We ran MACE-MPA-0 (machine-learned potential) on Nb$_3$Ir (space group Pm-3n, cubic) and found that its longitudinal speed of sound in a polycrystal is 5.329 km/s, its transverse speed of sound in a polycrystal is 2.794 km/s and its elastic Debye temperature is 359.3 K. In the lab, it shows a Debye temperature of 377 K (A15).
When Hf$_3$VN (space group Pm-3m, cubic) is calculated with PET-OMat-S (machine-learned potential), the longitudinal speed of sound in a polycrystal is 4.786 km/s, the transverse speed of sound in a polycrystal is 2.685 km/s and the elastic Debye temperature is 345.8 K.
We ran HSE on NiPd$_3$ (space group Cmmm, orthorhombic) (in the PtPd$_3$ lattice) and found that its longitudinal speed of sound in a polycrystal is 4.409 km/s, its transverse speed of sound in a polycrystal is 2.228 km/s and its elastic Debye temperature is 302.2 K.
When MnFePd$_2$ (space group I4/mmm, tetragonal) is calculated with r²SCAN (remark: not the ground state), the longitudinal speed of sound in a polycrystal is 4.975 km/s, the transverse speed of sound in a polycrystal is 2.452 km/s and the elastic Debye temperature is 336.1 K.
When Co$_2$Pt$_2$PdMn$_2$Ni (space group C2/m, monoclinic) is calculated with GGA-PBEsol, the longitudinal speed of sound in a polycrystal is 5.121 km/s, the transverse speed of sound in a polycrystal is 2.861 km/s and the elastic Debye temperature is 406.1 K.
When TaTiNbW4Cr (space group R-3m) (R-3m order with 100% unlike pairs) is calculated with GGA-PBEsol, the longitudinal speed of sound in a polycrystal is 4.927 km/s, the transverse speed of sound in a polycrystal is 2.376 km/s and the elastic Debye temperature is 318.6 K.
When Ca$_6$Al$_2$O (space group Fm-3m, cubic) is calculated with SevenNet-l3i5 (machine-learned potential), the longitudinal speed of sound in a polycrystal is 4.883 km/s, the transverse speed of sound in a polycrystal is 2.630 km/s and the elastic Debye temperature is 294.5 K.
When Ti$_6$Ga$_2$S (space group Fm-3m, cubic) is calculated with GGA-PBEsol, the longitudinal speed of sound in a polycrystal is 6.023 km/s, the transverse speed of sound in a polycrystal is 3.030 km/s and the elastic Debye temperature is 399.1 K.
When Ta$_7$Co (space group Im-3m, cubic) is calculated with EAM (force field), the longitudinal speed of sound in a polycrystal is 3.972 km/s, the transverse speed of sound in a polycrystal is 1.905 km/s and the elastic Debye temperature is 246.9 K.
We ran GGA-PBEsol on FeCo$_2$Ni (space group P4/mmm, tetragonal) and found that its longitudinal speed of sound in a polycrystal is 6.401 km/s, its transverse speed of sound in a polycrystal is 3.430 km/s and its elastic Debye temperature is 519.4 K.
We ran HSE12s on CuSn$_2$ (space group Fm-3m, cubic) and found that its longitudinal speed of sound in a polycrystal is 3.311 km/s, its transverse speed of sound in a polycrystal is 1.276 km/s and its elastic Debye temperature is 152.6 K.
When USb (space group Fm-3m) is calculated with r²SCAN (remark: doubtful), the longitudinal speed of sound in a polycrystal is 3.216 km/s, the transverse speed of sound in a polycrystal is 1.787 km/s and the elastic Debye temperature is 186.4 K.
When MnCo$_2$Pb (space group Fm-3m, cubic) is calculated with MACE-MPA-0 (machine-learned potential), the longitudinal speed of sound in a polycrystal is 4.669 km/s, the transverse speed of sound in a polycrystal is 2.388 km/s and the elastic Debye temperature is 326.6 K.
We ran MACE-MPA-0 (machine-learned potential) on TaFe$_4$Hg (space group F-43m, cubic) (in the TaFe$_4$Zn lattice) and found that its longitudinal speed of sound in a polycrystal is 5.688 km/s, its transverse speed of sound in a polycrystal is 2.784 km/s and its elastic Debye temperature is 397.1 K.
We ran GGA-PBEsol on NbMnGa (space group I4mm, tetragonal) and found that its longitudinal speed of sound in a polycrystal is 5.407 km/s, its transverse speed of sound in a polycrystal is 2.470 km/s and its elastic Debye temperature is 343.5 K.
We ran CHGNet 0.3.0 (machine-learned potential) on NaLuCo4O8 (space group F-43m) and found that its longitudinal speed of sound in a polycrystal is 5.078 km/s, its transverse speed of sound in a polycrystal is 2.102 km/s and its elastic Debye temperature is 320.6 K.